Computed values

| formula | symmetry | case | theory | remark | surface energy [J/m²] |
|---|---|---|---|---|---|
| hexagonal tantalum mononitride (10-10) surface | #194 | 7.5-Å-thick slab | SevenNet-0 (machine-learned potential) | - | 1.44 |
| cubic Au1 Ga1 Li2 (110) surface | #216 | 6.5-Å-thick slab | LDA | doubtful: it includes the strain energy of another functional's geometry | 1.02 |